Calculated properties

1. KO (P6̄2m): GGA-PBEsol lowest optical phonon frequency at Γ (imaginary shown as negative) 105.7 1/cm, average high-frequency dielectric constant 2.622, long-wavelength index of refraction (isotropic average) 1.619, birefringence Δn (ne − no) 0.068
2. Sc₂GaN₃ (P3̄m1): GGA-PBEsol lowest optical phonon frequency at Γ (imaginary shown as negative) 119.3 1/cm, average high-frequency dielectric constant 9.711, long-wavelength index of refraction (isotropic average) 3.116
3. ordered Cd₀.₃₇₅Zn₀.₆₂₅S₀.₆₂₅Se₀.₃₇₅ (Cm): Stillinger-Weber (force field) lowest optical phonon frequency at Γ (imaginary shown as negative) 58.24 1/cm
4. TaNbGe4 (P2): PET-MAD-S 1.6 (machine-learned potential) lowest optical phonon frequency at Γ (imaginary shown as negative) 97.82 1/cm